Computed values

Q: What does HSE06 with spin-orbit coupling give for Tl2Se3P2F12 [P1, triclinic]?
A: The uniaxial spin fraction at the CB edge (HSE06) is 99 %, the HSE06-calculated overall uniaxial share of spin polarisation at the conduction band edge is 99 %, the valley splitting at the valence band maximum (HSE06) is 0.000 meV and the difference between the minimum direct gap and the fundamental gap (HSE06+SOC) is 0.09 eV.